Within r²SCAN+rVV10, the etch step Cl2(g) → Cl (on 1 O) + Cl (on 1 Ti) (Cl2 breaking its Cl-Cl bond) on anatase TiO$_2$(101) without adsorbates (simulation cell with a 1.16 nm² cross-section parallel to the surface) is found to have a zero-point correction to the activation barrier (from the adsorbed state) of -0.02 eV, a zero-point correction to the transition-state energy (relative to the separated reactants) of -0.01 eV, a zero-point correction to the adsorption energy before reaction of 0.02 eV and a zero-point correction to the reaction energy (from the separated reactants to the product) of 0.01 eV.

Al$_{13}$Os$_4$ (C2/m) (r²SCAN geometry, b < c < a setting) was studied in LAK, where its product ρλ of resistivity and mean free path (constant mean free path, from the conductivity's mean over directions) equals 25.0 ×10⁻¹⁶ Ω m².

Within optB88-vdW//r²SCAN+rVV10, the reaction PhSH → SH* + C6H5* (PhSH = benzenethiol) on bare Cu(111) (0.88 nm² cell) (remark: not checked against measurements) is found to have a reaction energy (from the separated reactants to the adsorbed products) of -0.86 eV.

gaseous MoOClI (name: chloroiodooxomolybdenum) was studied in ωB97M-V//ωB97X-D3(BJ), where its change in the anion's energy on relaxing from the neutral's geometry equals -0.12 eV.

Within r²SCAN with semicore states, a Zn atom (bonded to 4 O at 1.94 to 2.02 Å) (the lower in coupling of 2 such) in a-In–Ga–Zn–O with cation ratio In:Ga:Zn = 1:3:6 (non-defective cell, melt-quench realization 3) (remark: such values missed their lab check; a learned potential made the glass) is found to have a quadrupole coupling C_Q of ⁶⁷Zn of -18.5 MHz.

Al in hcp Ru at the symmetric tilt grain boundary with boundary plane (11$\bar{2}$4) and rotation axis [1$\bar{1}$00] (one segregated atom for every 0.65 nm² of boundary) was studied in RPBE (remark: the same calculation in r2SCAN missed its lab check), where its segregation energy from a substitutional site in bulk Ru (negative if bound) (most stable site) equals -0.51 eV.

Within ωB97X-D3(BJ), the gas-phase silylation NbI5 + Si2H6 → Nb(SiH3)I4 + SiH3I is found to have a reaction entropy at 298 K and 1 bar of 11.1 J/(mol K) and a zero-point contribution to the reaction enthalpy of 3.6 kJ/mol.

Within transition-state theory on PBE0-D3(BJ) with Lindemann falloff, the gas-phase reaction SiCl3CH2CHCH2 → CH2CHCH2Cl + SiCl2 (remark: the same calculation in ωB97M-V missed its lab check on main-group rates) is found to have a log10 of the rate constant in s⁻¹ (300 °C, in 100 Pa of N2) of -16.0.